Simulation summary

Task: estimate the B3LYP result for ordered Ba0.5Sr0.5Hf0.5Ti0.5O3 [F-43m] (remark: doubtful: it includes the strain energy of another functional's geometry).
Answer: mixing energy relative to BaSrTi2O6 and BaSrHf2O6 in the I4mm structure 5.204 meV per atom